{"compound": "InAlN2", "space_group": "P3m1", "method": "DFT (r2SCAN)", "calculated band gap [eV]": 1.37, "lab value": "Al0.5In0.5N (alloy, wurtzite, P63mc): optical gap = 2.56 eV (film, sputtered on sapphire, degenerate n-type 10^20-10^21 cm-3, Burstein-Moss shifted)"}
{"compound": "rock salt magnesium sulphide", "space_group": "Fm-3m", "method": "DD-RSH-CAM", "calculated band gap [eV]": 4.47}
{"compound": "cesium samarium fluoride (Cs2SmF5)", "space_group": "Pnma", "method": "r2SCAN+rVV10", "remark": "4f levels left out", "calculated band gap [eV]": 7.34}
{"compound": "Ba2Sr2CaTi5O15", "space_group": "Pm", "method": "hybrid DFT (HSE06)", "calculated band gap [eV]": 3.48}